Simulation summary

Mg/Ge co-doped zinc-blende AlN (16.7% Mg and 16.7% Ge, as fractions of cation sites) (0 GPa, Al32Mg8Ge8N48 quasirandom supercell, single configuration) was studied in r²SCAN+rVV10, where its effective coordination number of Al equals 3.9, its average bond length of Al equals 1.890 Å, its effective coordination number of Ge equals 3.9, its average bond length of Ge equals 1.877 Å, its effective coordination number of Mg equals 4.0 and its average bond length of Mg equals 2.035 Å.
F on N's site next to Mn on Ga's site in wurtzite GaN (P63mc) (net spin 4 μB at charge +2 and 5 μB at charge +1) was studied in HISS + one-dimensional multiphonon theory with HSE06 coupling (remark: from an extrapolated curve; such values missed their lab check badly, and real capture can be far faster), where its hole capture cross section by direct multiphonon emission at 300 K for the defect in charge state +1 equals 1.6e-18 cm².
Within HSE06 on r²SCAN+rVV10 geometries, zinc blende Al0.67Sc0.33N with Ca on 8.33% of the cation sites and Si on 8.33% of the cation sites (stress-free, one quasi-random Al24Sc16Si4Ca4N48 cell) (remark: this method missed its lab check) is found to have a calculated VBM–CBM gap (counting any defect levels) of 3.26 eV.
Within DD-r²SCAN, Ti on Ga's site in beta-Ga2O3 (C2/m) (on the Ga site with 6 O neighbours at a mean 2.00 Å, net spin 0 μB at charge +1 and 1 μB at charge 0) (remark: the host also self-traps holes; such values missed their lab check) is found to have a PL FWHM (0 K, hole capture, initial charge 0) of 0.60 eV.
A Zn-on-Ga substitution in zincblende gallium phosphide (charge -1, atom: P with 3 Ga at 2.34 Å and 1 Zn at 2.35 Å, 2.3 Å from the defect) was studied in PBEsol ΔSCF on r²SCAN geometries (remark: such values missed their lab check, which had only other elements; one k-point can split like atoms by about 0.3 eV), where its P 2p core-level shift relative to the perfect crystal equals -0.56 eV.
polar orthorhombic (Pca21) Hf0.5Zr0.5O2 with Mg on 6.25% of the cation sites and Ta on 12.5% of the cation sites (0 GPa, Hf13Zr13Ta4Mg2O64 quasirandom supercell, single configuration) was studied in PBEsol (remark: not checked against measurements), where its a equals 5.229 Å, its lattice parameter b equals 5.005 Å and its lattice parameter c equals 5.039 Å.
C on Si's site with added H near the interface of nitrided SiO2 on the polar faces of 4H-SiC (0.7 Å deep on the 4H-SiC side of interface 1, nitrided SiO2/Si-face 4H-SiC(0001)) was studied in HSE06 (remark: one site in one model; the passivant doesn't stay bonded at the defect; its depth differs with its charge), where its net spin magnetic moment in charge state +2 equals 1 μ_B and its Hirshfeld spin population of the most spin-polarized atom, C, charge state +2 equals 0.56 μ_B.
Within r²SCAN-D4/SMD//B3LYP-D4, the Si–Cl bond-breaking reaction of Si(SiH3)3–Cl, a cluster model for Si following halogen-based etching, with OH⁻(aq) (no explicit water beyond the model, etchant concentration 1 mol·L⁻¹, direct mechanism, no adduct formed) (remark: this method missed its lab check; the change with temperature is unreliable; rough, as its top isn't a saddle; with so few waters the barrier may be far off) is found to have a common logarithm of the transition-state theory (TST) rate per bond per second in 1 molar etchant at 80 °C of 9.4.